Computed values

In experiments on TiSi2 (Fddd), the work function is 3.95 eV. Within r²SCAN, hexagonal C40 TiSi2(10-10) is found to have a work function of 3.82 eV. Within r²SCAN, Ta6Hf2C6N3(001) (C2/m, #12) is found to have a work function of 3.89 eV. Within r²SCAN, FeMnB(111) (Fmmm, #69) is found to have a work function of 3.77 eV. La4GeS2(001) (Cmcm, #63) was studied in r²SCAN, where its work function equals 2.65 eV.